Cs3BiF7 (Cm) by r²SCAN → hull distance 42 meV per atom, cohesive energy per atom 3.63 eV atom⁻¹, theoretical density 4.81 g/cc, DFT+SOC formation energy -2.630 eV atom⁻¹
NiSi (001)/NiAs (10-11) stack by r²SCAN+rVV10 (remark: the work of separation and contact potential missed their lab checks) → Φ(NiSi) − Φ(NiAs) -0.35 eV
trigonal Sr3Au6Sn2Si (P-3m1) by r²SCAN → zz component of the Au electric-field-gradient tensor in its principal axis system -31.0 ×10²¹ V/m², η of the EFG at Au 0.20, abs(C_Q) for Au 410 MHz, highest pure quadrupole resonance frequency of gold 206 MHz
tetragonal LaCuOTe (P4/nmm), on the r2SCAN structure by G0W0@r²SCAN, plus r²SCAN's shift by spin-orbit coupling → calculated bandgap 2.25 eV [expt.: band gap = 2.4 eV (indirect)]
monoclinic Hf2Ti2C3 (C2/m), neutral hafnium vacancy (V_Hf), Hf-rich by r²SCAN → unrelaxed E_form 7.76 eV
tetragonal CrRh2Pt (I-4m2) by r²SCAN+SOC → magneto-crystalline anisotropy energy density K_MCA -4.84 MJ/m³, MAE -1.7 meV per magnetic atom
orthorhombic NiPt6Sb (Fmmm) by r²SCAN+SOC → magneto-crystalline anisotropy energy density K_MCA 0.78 MJ/m³, MAE 0.60 meV per magnetic atom
TiSnS2 (R-3m) by r²SCAN → luminous transmittance of a 10 nm thick film 39 %
trigonal LaScPt2Si2 (P-3m1) by r²SCAN → zz component of the Pt electric-field-gradient tensor in its principal axis system 28.4 ×10²¹ V/m², η of the EFG at Pt 0.00
rhombohedral LaAlO3, lanthanum-site calcium adjacent to oxygen-site nitrogen (Ca_La–N_O) by r²SCAN → (4+/3+) level relative to the valence band maximum -0.20 eV, (3+/2+) level relative to the valence band maximum 0.58 eV, (-/2-) level relative to the valence band maximum 1.50 eV
orthorhombic TiMnCo (Imma) by r²SCAN+SOC → magneto-crystalline anisotropy energy density K_MCA 0.28 MJ/m³, MAE 0.035 meV per magnetic atom, magnetic anisotropy field H_K 0.80 T, κ (magnetic hardness) 0.68, upper limit of the energy product 152 kJ/m³
Co2FeSi (Fm-3m) by GGA-PBEsol → N(E_F) for minority spin 0.80 per eV per atom